Simulation summary

| Compound | System | Theory | Remark | Result |
|---|---|---|---|---|
| a-SiCN:H (39 at.% H, Si₃₆N₂₂C₂₈H₅₄) | reaction Si-H + H2S → Si-SH + H2 of one molecule with one Si-H bond, attack at Si bearing 2 H, 1 N and 1 C, leaving H attached to 1 Si, at one 1.5 Å bond selected for a low-energy TS | r2SCAN+rVV10 | this method missed its lab check on reaction energies; the glass is a bond-switching model | Gibbs energy of reaction ΔrG (25 °C, by-product as a free gas, all partial pressures 1 bar) -0.53 eV; Gibbs energy of reaction ΔrG (400 °C, by-product as a free gas, all partial pressures 1 bar) -0.41 eV; Gibbs energy of reaction ΔrG (900 °C, by-product as a free gas, all partial pressures 1 bar) -0.30 eV |
| Si₂₇C₁₈O₄₅H₅₄ model of organosilicate glass (SiCOH) with a methyl-to-silicon ratio of 2:3 | reaction Si-O + HCl → Si-Cl + H-O of one molecule with one Si-O bond, one bond chosen as representative, 1.62 Å long, coordination 4 O at the attacked Si and 2 Si at the leaving O, angle at that O 139° | r2SCAN+rVV10 | this method missed its lab check on reaction energies; the glass is a bond-switching model | change in Gibbs free energy on reaction at 1 bar per gaseous species and 25 °C 0.85 eV; change in Gibbs free energy on reaction at 1 bar per gaseous species and 400 °C 1.39 eV; change in Gibbs free energy on reaction at 1 bar per gaseous species and 900 °C 2.08 eV |